First-principles data

| compound | symmetry | method | remark | energy relative to the composition-weighted average of HfTiO4 and ZrTiO4 in their Pmmm forms [meV per atom] |
|---|---|---|---|---|
| orthorhombic HfO8Ti2Zr | Pmmm, no. 47 | vdW-DF-cx | doubtful: it includes the strain energy of another functional's geometry | 0.254 |